DFT results

Formula, System, Method, Remark, "Formation energy of the most stable site plus percolation barrier for migration, charge +2 [eV]"
O-vacancy defect in a-InGaZnO4 cooled at 270 K ps⁻¹, "168-atom cell, configuration 2, Fermi energy at the conduction band edge, ½O2 reference", HSE06 (relaxed in HSE06), a learned potential made the glass; not checked against measurements; corrected for the glass's own relaxation, 3.64